Calculations on GaAsP<sub>2</sub>Te<sub>6</sub> [#146] with r2SCAN+rVV10 yield a lowest optical phonon at the zone centre (negative if imaginary) of 30.36 cm⁻¹.